Simulation summary

PBE predicts that Sc3InN4 (C2/m) (C2/m order with 42% unlike pairs) has an energy relative to the C2/m ordering with 46% unlike pairs of 4.573 meV per atom.